Relaxed structures from a DFT study of Al on Si's site next to Cl on C's site in SiC (P63mc); 4H polytype, on the Si site with 4 C at 1.88 to 1.89 Å and the C site with 4 Si at 1.89 Å

They can include metastable forms, forms that only their symmetry keeps from distorting, and reference structures, such as a clean host or a free molecule. Many lattices were held, and may come from another functional. Learned potentials proposed many of the starting structures, and made any amorphous part.

A supercell with the defect (1 Al, 79 C, 1 Cl and 79 Si atoms, charge +2), relaxed in r2SCAN:
160
Lattice="-6.1558 10.6622 0 7.6948 -2.6655 -10.0772 -12.3116 -5.3311 0" pbc="T T T"
C -6.148 -5.315 -8.191
C -3.094 -5.326 -8.191
C -7.692 -2.668 -8.188
C -4.613 -2.66 -8.189
C -1.538 -2.668 -8.186
C 1.523 -2.646 -8.197
C 4.636 -2.642 -8.196
C -9.217 0.003 -8.194
C -6.155 -0.017 -8.192
C -3.078 0.005 -8.186
C -0.007 -0.003 -8.196
C 3.077 0.003 -8.193
C -4.629 2.639 -8.199
C -1.529 2.644 -8.196
C -10.777 2.665 -8.188
C -7.7 2.663 -8.192
C 1.543 2.665 -8.192
C -6.186 5.335 -8.199
Cl -3.079 5.331 -8.249
C 0.031 5.337 -8.195
Si -4.624 -6.218 -7.556
Si -6.148 -3.542 -7.552
Si -3.085 -3.55 -7.553
Si -7.691 -0.897 -7.555
Si -4.614 -0.894 -7.552
Si -1.544 -0.891 -7.556
Si 1.524 -0.85 -7.555
Si 4.635 -0.841 -7.557
Si -6.188 1.736 -7.559
Si 0.026 1.746 -7.554
Si -9.238 1.776 -7.556
Si 3.084 1.78 -7.559
Si -7.747 4.436 -7.559
Si 1.591 4.438 -7.555
Si -0.013 -3.548 -7.542
Si -3.079 1.764 -7.541
Si 0.014 7.118 -7.538
Si -4.922 4.268 -7.448
Si -1.238 4.273 -7.446
Si -3.076 7.455 -7.447
C -7.697 -6.216 -5.667
C -9.238 -3.556 -5.669
C -3.082 -3.551 -5.655
C -6.153 -3.549 -5.654
C -10.767 -0.888 -5.662
C -7.696 -0.889 -5.665
C -4.617 -0.89 -5.654
C -1.538 -0.887 -5.665
C 1.535 -0.885 -5.662
C -12.311 1.779 -5.653
C -9.235 1.777 -5.663
C -6.16 1.776 -5.669
C -3.079 1.782 -5.659
C 0 1.776 -5.662
C -10.776 4.443 -5.665
C -7.699 4.442 -5.669
C -4.635 4.433 -5.65
C -6.153 7.107 -5.659
C -1.521 4.436 -5.648
C -3.077 7.129 -5.649
Si -9.235 -5.325 -5.034
Si -6.156 -5.329 -5.044
Si -10.768 -2.667 -5.033
Si -7.701 -2.667 -5.046
Si -4.618 -2.664 -5.018
Si -1.541 -2.663 -5.043
Si -12.282 0.014 -5.01
Si -9.226 0.002 -5.032
Si -6.159 -0.001 -5.044
Si -3.077 -0.001 -5.042
Si -0.004 -0.001 -5.03
Si -4.622 2.638 -5.016
Si -1.537 2.641 -5.012
Si -13.826 2.684 -5.013
Si -10.764 2.671 -5.032
Si -7.7 2.664 -5.036
Si -9.237 5.331 -5.044
Si -6.183 5.342 -5.015
Si -3.079 5.332 -5.046
Si -4.639 8.013 -5.012
C -9.237 -5.332 -3.151
C -10.778 -2.666 -3.15
C -7.713 -2.671 -3.167
C -6.16 0.015 -3.166
C -3.072 0.017 -3.165
C -7.694 2.666 -3.153
C -12.324 5.318 -3.166
C -9.222 5.32 -3.167
C -3.078 5.33 -3.171
C -7.677 7.993 -3.165
C -4.617 -2.665 -3.091
C -12.308 0.002 -3.141
C -9.234 0 -3.147
C 0 0 -3.146
C -13.851 2.663 -3.143
C -10.771 2.665 -3.146
C -4.619 2.665 -3.145
C -1.537 2.669 -3.143
C -6.156 5.33 -3.144
C -4.613 7.997 -3.143
Si -10.773 -4.442 -2.516
Si -7.698 -4.444 -2.529
Si -12.308 -1.775 -2.513
Si -9.244 -1.777 -2.519
Si -6.213 -1.748 -2.546
Si -3.022 -1.745 -2.545
Si -13.849 0.886 -2.517
Si -10.767 0.891 -2.51
Si -7.698 0.894 -2.519
Si -4.617 0.886 -2.524
Si -1.533 0.894 -2.513
Si -12.31 3.547 -2.514
Si -9.229 3.548 -2.519
Si -15.386 3.557 -2.514
Si -6.16 3.552 -2.516
Si -3.078 3.553 -2.518
Si -10.772 6.156 -2.546
Si -7.696 6.22 -2.524
Si -4.616 6.219 -2.518
Si -6.148 8.887 -2.513
C -6.265 -1.716 -0.671
C -10.773 6.094 -0.672
C -9.122 8.95 -0.67
C -10.772 -4.441 -0.623
C -12.314 -1.769 -0.624
C -9.257 -1.778 -0.623
C -13.855 0.879 -0.628
C -10.772 0.891 -0.619
C -7.701 0.902 -0.623
C -4.616 0.889 -0.629
C -1.527 0.911 -0.62
C -12.321 3.534 -0.621
C -9.224 3.542 -0.623
C -15.38 3.553 -0.624
C -6.156 3.555 -0.624
C -3.08 3.556 -0.627
C -13.852 6.218 -0.632
C -7.692 6.22 -0.629
C -4.611 6.218 -0.626
Al -10.772 7.997 -0.552
C -6.131 8.884 -0.621
Si -12.309 -5.329 -0.003
Si -13.846 -2.65 -0.005
Si -10.786 -2.664 -0.005
Si -7.717 -2.662 -0.035
Si -12.31 0.003 -0.001
Si -9.236 0 -0.003
Si -6.168 0.011 -0.032
Si -3.063 0.016 -0.03
Si -16.913 2.665 -0.007
Si -13.852 2.651 -0.006
Si -10.771 2.665 -0.002
Si -7.695 2.665 -0.011
Si -4.617 2.668 -0.01
Si -15.392 5.329 -0.009
Si -12.319 5.312 -0.033
Si -9.228 5.315 -0.031
Si -6.151 5.331 -0.009
Si -3.077 5.327 0
Si -7.673 8.002 -0.03
